| Crystal | System | Functional | Remark | Reaction enthalpy ΔH at T = 298 K [eV] |
|---|---|---|---|---|
| reaction Ru(CH3)Cp(CO)2(g) + CH3CH2OH(g) → Ru(s) + CpH(g) + CH3CHO(g) + 2 CO(g) + CH4(g) | - | CCSD(T) with measured sublimation enthalpies | - | 1.15 |
| reaction MoOCl4(g) + Si2H6(g) → Mo(s) + 2 SiCl2(g) + 3 H2(g) + 1/2 O2(g) | - | ωB97M(2) with measured sublimation enthalpies | the same calculation in ωB97M-V missed its lab check | 1.79 |
| reaction Ir(MeCp)(chd)(g) + 41/3 O2(g) → Ir(s) + 12 CO2(g) + 25/6 H2(g) + 10/3 H2O(g) | chd: 1,3-cyclohexadiene | CCSD(T) with measured sublimation enthalpies | - | -59.73 |